First-principles data

The (100) surface of Si4C3Ge (Pmn21) (8.0 Å film) was studied in GGA-PBEsol, where its theoretical smallest direct gap equals 0.555 eV.